First-principles data

formula	system	method	remark	isotropic ¹⁹⁵Pt hyperfine coupling a [MHz]
Si	Pt_Si defect, charge -1, spin 1/2, about C1 symmetry, nucleus: Pt with 4 Si at 2.31 to 2.34 Å, part of the defect and with the most spin	r²SCAN on HSE06 geometries	transition-metal guests' couplings missed their lab check; not the lowest state that a search found; the ground state is unsure; much of the isotropic part may be the PAW potential's error; the orbital term is left out, and may be large; in a test radical the isotropic part was over 25% off the all-electron value	-338